{"compound": "Li6Cl4IBr", "space_group": "Cmmm", "method": "PET-OMat-S (machine-learned potential)", "remark": "doubtful: the cell and its end members may not have kept one structure", "energy of mixing from Li3Cl2Br and Li3Cl2I in the I4/mmm structure [meV/atom]": 5.478}